Computed values

According to RPBE//rev-vdW-DF2, CH<sub>3</sub>C(CH)CHC(CH<sub>2</sub>)CH<sub>2</sub> on the (10-15) surface of ruthenium (remark: the same calculation in rev-vdW-DF2 missed its lab check) has an E<sub>f</sub> (vs. CH<sub>4</sub>(g), H<sub>2</sub>(g)) of 7.11 eV.